Q: What does B2GP-PLYP-D3(BJ)//ωB97X-D3(BJ) give for the gas-phase electron-impact dissociative ionization e + MgCl(NCO) → Mg(NCO)⁺ + Cl + 2e (remark: not checked against measurements)?
A: The thermochemical threshold energy at 0 K is 12.50 eV.

Task: estimate the ωB97X-D3(BJ) result for gaseous InMe3(C2H4) (name: (ethylene)trimethylindium).
Answer: zero-point energy 4.342 eV